- Ba2HfSe4 (space group I4/mmm), (001)-plane biaxial strain: +0.5%: HSE06 hybrid DFT (remark: without LO-TO splitting) highest optical phonon frequency at Γ 225 1/cm